DFT results

Formula; Space group; System; Functional; Bulk modulus [GPa]; measured
tetragonal Pd8Mn; I4/mmm; -; r2SCAN meta-GGA; 174; -
tetragonal NbNi2Al; P4/mmm; on the lattice of NbPd2Al; DFT (PBEsol); 89; -
rhombohedral Sr3Bi2O4Te2; R-3m; -; HSE06+D3(BJ); 64; -
rhombohedral Nb2Co3Cu; R-3m; -; PET-OMat-S (machine-learned potential); 189; -
cubic selenious anhydride; Fm-3m; -; optB88-vdW; 160; -
orthorhombic In5AlAs3Sb3; Amm2; -; MACE-MPA-0 (machine-learned potential); 45; -
orthorhombic Zr3GeAs; Cmcm; -; r2SCAN meta-GGA; 115; -
ZrRuMnAl; F-43m; -; DFT (PBEsol); 175; -
fcc titanium; -; -; GFN1-xTB (tight binding); 153; Ti (P63/mmc): bulk modulus 108 GPa (polycrystal, 293 K)
monoclinic ordered Ga0.25In0.25Al0.5N; C2/m; -; r2SCAN meta-GGA; 237; -
orthorhombic LuVAsO; Pmma; -; SevenNet-l3i5 (machine-learned potential); 105; -
Nb2WMo; Fm-3m; -; BLYP; 210; -
orthorhombic BaAg2; Cmmm; -; HISS; 31; -
cubic HfFe4Ag; F-43m; -; HSE06 hybrid DFT; 124; -
tetragonal ScMn3Pt12; P4/mmm; -; MACE-MPA-0 (machine-learned potential); 223; -
trigonal BaBiPO6; P312; -; SevenNet-0 (machine-learned potential); 86; -